Rh(111) (clean surface), surface Rh atom (bonded to 9 Rh, and to Ti of the adsorbate; level with the adsorbate-free surface's top heavy atom) beside intact adsorbed TiF4, surface coverage 1.01 nm⁻² / r2SCAN ΔSCF on r2SCAN+rVV10 geometries (remark: its lab check passed, but had no case like this) / EB(Rh 3d5/2) (EF = 0, calibrated to one experimental line) 306.98 eV / Rh 3d5/2 CLS relative to the substrate component -0.24 eV / initial-state Rh 3d5/2 chemical shift referenced to the substrate signal -0.54 eV / final-state contribution to the Rh 3d5/2 core-level shift relative to the substrate peak 0.30 eV